We ran DD-PBE0 on an interstitial N2 molecule in amorphous In-Ga-Zn oxide (In:Ga:Zn = 2:2:1) (at a site beside a void where it rests at charge 0 as an N2 molecule, with N bonded to no metal, and N bonded to no metal, Fermi level at the conduction band minimum, against N2 gas) (remark: a learned potential made the glass; not checked against measurements; without dispersion; one site in one model) and found that its E^f (q = 0) is 0.42 eV.
When fluorine substituting for oxygen in amorphous indium gallium zinc oxide (In:Ga:Zn = 1:3:2) (on O site, pre-defect bond distances to Ga/In/In = 1.87/2.07/2.07 Å, E_C − E_F = 0, w.r.t. ½F2 and ½O2) is calculated with HISS (remark: a learned potential made the glass; not checked against measurements; one site in one model), the E^f (q = +1) is -0.14 eV.
We ran HISS on interstitial O in amorphous InGaZnO4 (cooled at 270 K/ps) (at a site where it rests at charge 0 as a peroxide ion, with O bonded to Zn at 2.00 Å, In at 2.09 Å, and O bonded to In at 2.12 Å, Zn at 2.27 Å, Zn at 2.32 Å, Fermi level at the conduction band minimum, against ½O2) (remark: a learned potential made the glass; not checked against measurements, and a related check on crystals missed; one site in one model; includes a lasting rearrangement of the glass) and found that its E^f (q = -2) is -2.18 eV.
We ran RPBE//rev-vdW-DF2 on SiH2CH3 adsorbed on W(110) (remark: the same calculation in rev-vdW-DF2 missed its lab check) and found that its E_form (ref. CH4(g), SiH4(g), H2(g)) is -1.56 eV.
When CH3CH2CH2 surface species on a NiSi2(111) slab with silicon termination is calculated with rev-vdW-DF2 (remark: this method missed its lab check), the formation energy referenced to gas-phase CH4 and H2 is 0.95 eV.
When one absorbed water molecule (undissociated or split into a hydroxyl pair) in an amorphous oxide with cation ratio In:Ga:Zn = 4:2:3 (at a site beside a void where it rests at charge 0 as two hydroxyls, with O bonded to Zn at 1.93 Å, Ga at 1.96 Å, and O bonded to Ga at 1.92 Å, Zn at 1.97 Å, In at 2.44 Å, Fermi level at the conduction band minimum, against water vapour) is calculated with DFT (r2SCAN) (remark: a learned potential made the glass; not checked against measurements, and a related check on crystals missed; without dispersion; one site in one model), the E^f (q = 0) is -1.22 eV.
When cyclo[C(CH3)(SiI2)CHCHCHCH] adsorbed on Sc/Si-terminated ScSi(010) (axes c < a < b) is calculated with rev-vdW-DF2 (remark: this method missed its lab check; a pose with a barely broken bond is lower; some starts fell apart, so it may be short-lived), the formation energy (gas-phase reference states: CH4, SiH4, HI, H2) is 3.00 eV.
We ran RPBE//rev-vdW-DF2 on CCOH on the (211) surface of iridium (remark: the same calculation in rev-vdW-DF2 missed its lab check) and found that its E_form (ref. CH4(g), H2O(g), H2(g)) is 2.95 eV.
We ran RPBE//rev-vdW-DF2 on cyclo[CCH2CHCHCHCHCH2CH] adsorbed on the Al-terminated (001) surface of θ-CuAl2 (remark: the same calculation in rev-vdW-DF2 missed its lab check) and found that its formation energy referenced to gas-phase CH4 and H2 is 10.34 eV.
When F_O in amorphous In-Ga oxide (In:Ga = 1:2) (for E_F at the conduction band minimum and ½F2 and ½O2 reservoirs, at the oxygen site formerly bound to gallium at 1.89 and 2.10 Å and indium at 2.21 and 2.24 Å) is calculated with DD-PBE0 (remark: a learned potential made the glass; not checked against measurements; one site in one model), the E^f (q = +1) is -0.58 eV.
When a Ge vacancy near the pseudomorphic Si0.75Ge0.25/Si(001) interface (2.1 Å into the Si0.75Ge0.25 from interface 1, at a site bonded to 4 Si, Fermi level at the VBM of Si0.75Ge0.25, against Ge) is calculated with DFT (r2SCAN) (remark: one site in one model; a nearby site is lower; a lower state of another sort isn't counted; not checked against measurements), the defect formation energy E_f for q = +2 is 4.36 eV, the defect formation energy E_f for q = +1 is 4.09 eV, the defect formation energy E_f for q = 0 is 3.88 eV and the defect formation energy E_f for q = -1 is 4.14 eV.
We ran r2SCAN+rVV10//rev-vdW-DF2 on IrH(CO)3(ads) on IrAl(110) with Al/Ir termination (remark: the same calculation in rev-vdW-DF2 missed its lab check; some starts fell apart, so it may be short-lived) and found that its formation energy relative to Ir(s), CH4(g), H2O(g) and H2(g) is 4.17 eV.
When cyclo[CH2CH2CH2CHCHCH] adsorbed on Si-terminated C49-TiSi2(021) (axes a < c < b) is calculated with optB88-vdW//rev-vdW-DF2 (remark: the same calculation in rev-vdW-DF2 missed its lab check; the surface itself rearranges), the formation energy referenced to gas-phase CH4 and H2 is 4.61 eV.
We ran optB88-vdW//rev-vdW-DF2 on surface-bound CH on (10-11)-oriented hexagonal MoSi2 with silicon termination (remark: the same calculation in rev-vdW-DF2 missed its lab check) and found that its formation energy referenced to gas-phase CH4 and H2 is 1.01 eV.
We ran r2SCAN+rVV10//rev-vdW-DF2 on cyclo-CH2CH2CHCHCH adsorbed on Mo(111) (remark: the same calculation in rev-vdW-DF2 missed its lab check) and found that its formation energy referenced to gas-phase CH4 and H2 is 3.85 eV.
We ran HISS on O at an interstitial site in amorphous In-Ga oxide (In:Ga = 2:1 at. ratio) (at a site where it rests at charge 0 as a peroxide ion, with O bonded to Ga at 2.14 Å, In at 2.24 Å, In at 2.44 Å, and O bonded to Ga at 2.05 Å, In at 2.23 Å, In at 2.40 Å, In at 2.63 Å, Fermi level at the conduction band minimum, against ½O2) (remark: a learned potential made the glass; not checked against measurements, and a related check on crystals missed; one site in one model) and found that its E^f (q = 0) is 1.24 eV and its E^f (q = -2) is -2.20 eV.
When F on O's site in amorphous In-Ga-Zn oxide (In:Ga:Zn = 2:3:1) (at an O site originally bonded to In at 2.05 Å, In at 2.08 Å, In at 2.11 Å, Fermi level at the conduction band minimum, against ½F2 and ½O2) is calculated with hybrid DFT (HSE06) (remark: a learned potential made the glass; not checked against measurements; one site in one model; the ion has left its site, so it's more like an interstitial near a neutral vacancy), the E^f (q = -1) is 0.45 eV.
When interstitial F in amorphous In-Ga oxide (In:Ga = 3:1) (at a site where it rests at charge -1 as a fluoride ion, with F bonded to In at 2.20 Å, In at 2.25 Å, Fermi level at the conduction band minimum, against ½F2) is calculated with DFT (r2SCAN) (remark: a learned potential made the glass; not checked against measurements; one site in one model), the E^f (q = -1) is -3.03 eV.
We ran HSE06 (relaxed in HSE06) on O at an interstitial site in amorphous In-Ga oxide (In:Ga = 1:5 at. ratio) (at a site where it rests at charge 0 as a peroxide ion, with O bonded to Ga at 2.00 Å, Ga at 2.02 Å, and O bonded to Ga at 1.86 Å, In at 2.52 Å, Fermi level at the conduction band minimum, against ½O2) (remark: a learned potential made the glass; not checked against measurements, and a related check on crystals missed; one site in one model) and found that its E^f (q = 0) is 0.97 eV, its E^f (q = -1) is 0.24 eV and its E^f (q = -2) is -1.53 eV.
When C on Si's site near the interface of nitrided SiO2 on 4H-SiC(11-20) (6.8 Å into the 4H-SiC from interface 2, at a site bonded to 4 C, Fermi level at the VBM of 4H-SiC, against graphite and Si) is calculated with DFT (r2SCAN) (remark: one site in one model; not checked against measurements), the defect formation energy E_f for q = 0 is 3.79 eV.
We ran rev-vdW-DF2 on Ta(HBr)(NH)Br3 adsorbed on N-terminated ε-TaN(10-11) (remark: this method missed its lab check) and found that its formation energy relative to Ta(s), HBr(g), NH3(g) and H2(g) is -7.17 eV.
When an O vacancy near the amorphous-Al2O3/bixbyite-In2O3(001) interface (0.1 Å into the amorphous Al2O3 from interface 1, at a site bonded to 2 Al + 2 In, Fermi level at the VBM of bixbyite In2O3, against O2 molecules) is calculated with hybrid DFT (HSE06) (remark: one site in one model; includes a wider rearrangement of the stack; not converged with the cell's size; not checked against measurements), the defect formation energy E_f for q = +1 is 1.49 eV and the defect formation energy E_f for q = 0 is 4.00 eV.
We ran optB88-vdW//rev-vdW-DF2 on Mo(HN(CH3)2)(N(CH3)2)3(NH2) adsorbed on Mo/N-terminated β-Mo2N(001) (remark: the same calculation in rev-vdW-DF2 missed its lab check) and found that its formation energy relative to Mo(s), CH4(g), NH3(g) and H2(g) is 3.25 eV.
When RhI2 adsorbed at the Si-terminated (011) face of MnP-structured RhSi, with axes b < a < c is calculated with optB88-vdW//rev-vdW-DF2 (remark: the same calculation in rev-vdW-DF2 missed its lab check), the formation energy E_f with respect to solid rhodium and gaseous HI and H2 is -3.15 eV.
When interstitial H near the interface of SiO2 on Si(111) (1.2 Å into the amorphous SiO2 from interface 2, bonded to 1 O at charge +1, bonded to 1 Si at charge -1, Fermi level at the VBM of Si, against H2 molecules) is calculated with hybrid DFT (HSE06) (remark: one site in one model; not checked against measurements), the defect formation energy E_f for q = +1 is 0.63 eV and the defect formation energy E_f for q = -1 is 2.10 eV.
We ran hybrid DFT (HSE06) on self-trapped holes (a peroxide at charge +2) in amorphous In2O3 (on atoms within a few Å of an O site at the top of the valence band, originally bonded to In at 2.03 Å, In at 2.07 Å, In at 2.07 Å, Fermi level at the conduction band minimum, against the perfect film) (remark: a learned potential made the glass; not checked against measurements, and a related check on crystals missed; a single hole may be bound too weakly; one site in one model) and found that its E^f (q = +1) is 1.49 eV.
We ran HSE06 (relaxed in HSE06) on interstitial F in a non-crystalline In-Ga-Zn mixed oxide (In:Ga:Zn = 4:1:1 by moles of metal) (site of a threefold-coordinated fluoride anion at charge -1, F bound to In at 2.16 and 2.27 Å and Zn at 2.41 Å, E_F at the bottom of the conduction band, ½F2 reference) (remark: a learned potential made the glass; not checked against measurements; one site in one model) and found that its E^f (q = -1) is -3.18 eV.
When N_O in amorphous Ga-Zn oxide (Ga:Zn = 1:2) (on O site, pre-defect bond distances to Ga/Zn/Zn = 1.82/1.92/1.99 Å, E_C − E_F = 0, w.r.t. ½N2 and ½O2) is calculated with HISS (remark: a learned potential made the glass; not checked against measurements, and a related check on crystals missed; one site in one model), the E^f (q = +1) is 6.92 eV and the E^f (q = -1) is 3.57 eV.
We ran RPBE//rev-vdW-DF2 on CH3CHCH adspecies on the Si-terminated (011) surface of PtSi (cell axes b < a < c) (remark: the same calculation in rev-vdW-DF2 missed its lab check) and found that its formation energy referenced to gas-phase CH4 and H2 is 2.65 eV.
When atomic B on F-precovered Rh(111) (13.9 F/nm²) (slab area 1.01 × 10⁻¹⁴ cm² per cell) is calculated with optB88-vdW//rev-vdW-DF2 (remark: the same calculation in rev-vdW-DF2 missed its lab check on clean surfaces), the formation energy referenced to gas-phase BH3 and H2 is 0.50 eV and the shift in adsorption energy vs. the clean surface (positive if weaker) is 1.64 eV.
When SiF surface species on a Mo3Si(110) slab with silicon termination is calculated with optB88-vdW//rev-vdW-DF2 (remark: the same calculation in rev-vdW-DF2 missed its lab check), the E_form (ref. HF(g), SiH4(g), H2(g)) is -1.63 eV.
When interstitial F in amorphous Ga-Zn oxide (Ga:Zn = 2:1) (at a site where it rests at charge -1 as a fluoride ion, with F bonded to Zn at 1.97 Å, Zn at 2.03 Å, Zn at 2.48 Å, Fermi level at the conduction band minimum, against ½F2) is calculated with HISS (remark: a learned potential made the glass; not checked against measurements; one site in one model), the E^f (q = -1) is -4.25 eV.